DFT results

With r2SCAN+D4, we obtain for a Te$_{\mathrm{Zn}}^{0}$ center (site 2 of 4) in Cd2 Se3 Te1 Zn2 [Pm, #6] (32-atom cell, from the pure elements) (remark: doubtful: it includes the strain energy of another functional's geometry) a ΔE$_{f}$ of 3.19 eV.
Calculations on a Ti$_{\mathrm{Mo}}^{0}$ center (site 2 of 3) in Mo3 Te8 Ti1 [Pmm2, #25] (24-atom cell, from the pure elements) with r2SCAN+rVV10 yield a ΔE$_{f}$ of -0.64 eV.
Calculations on a neutral Ru-on-Ir antisite in La2RuIrP2O2 [P-4m2] (32-atom cell, from the pure elements) with MACE-MPA-0 (machine-learned potential) yield a ΔE$_{f}$ of -0.11 eV.
Calculations on a V$_{\mathrm{Co}}^{0}$ center in Al1 Co1 Pd1 Sc1 [F$\bar{4}$3m, #216] (32-atom cell, from the pure elements) with DFT-r2SCAN yield a ΔE$_{f}$ of 0.60 eV.
With DFT-HSE06, we obtain for a Si$_{\mathrm{Cu}}^{0}$ center (next to 8 Cu and 2 Si) in Ca1 Cu11 Si1 [P$\bar{1}$, #2] (26-atom cell, from the pure elements) (remark: doubtful: it includes the strain energy of another functional's geometry) a ΔE$_{f}$ of 0.16 eV.
Calculations on an O$_{\mathrm{i}}^{0}$ center in Fe1 Hf4 Pt1 [P4/mcc, #124] (24-atom cell, from the pure elements) with r2SCAN+rVV10 yield a ΔE$_{f}$ of -4.67 eV.
With PET-OMat-S (machine-learned potential), we obtain for a neutral Sb vacancy in LaYAsSb [R3m] (28-atom cell, from the pure elements) a ΔE$_{f}$ of 2.47 eV.
With r2SCAN+rVV10, we obtain for an O$_{\mathrm{i}}^{0}$ center in O1 S1 Y1 [Cmce, #64] (36-atom cell, from the pure elements) a ΔE$_{f}$ of -0.87 eV.
With vdW-DF2, we obtain for a V$_{\mathrm{In}}^{0}$ center in Al1 Ga1 In2 P4 [Amm2, #38] (32-atom cell, from the pure elements) a ΔE$_{f}$ of 3.50 eV.
With DFT-HSE06, we obtain for a V$_{\mathrm{Si}}^{0}$ center in Cu1 Si1 Y1 [P$\bar{6}$m2, #187] (36-atom cell, from the pure elements) (remark: doubtful: it includes the strain energy of another functional's geometry) a ΔE$_{f}$ of 2.27 eV.
With OFR2, we obtain for a Rh$_{\mathrm{Ga}}^{0}$ center in Ga2 Pt1 Rh3 [P2/m, #10] (24-atom cell, from the pure elements) (remark: doubtful: it includes the strain energy of another functional's geometry) a ΔE$_{f}$ of 1.84 eV.
With r2SCAN+rVV10, we obtain for a neutral Fe-on-Se antisite in Rb2FeSe2O6 [R-3m] (44-atom cell, from the pure elements) (remark: doubtful: it includes the strain energy of another functional's geometry) a ΔE$_{f}$ of -0.66 eV.